With r2SCAN meta-GGA, we obtain for the cobalt-containing Σ = 3 (112)[1-10] symmetrical tilt boundary in face-centred cubic Cu (substituting for Cu, 1.6 solute atoms per nm²) (remark: the solute's site lies off the boundary plane) a nearest-neighbor Co-Cu distance (shortest) of 2.47 Å, a cobalt solute charge by Bader partitioning of 0.22 e, an extra boundary-normal displacement of the grains compared with the clean boundary (positive = expansion) of 0.01 Å and a cobalt solute magnetic moment of 1.87 μ_B.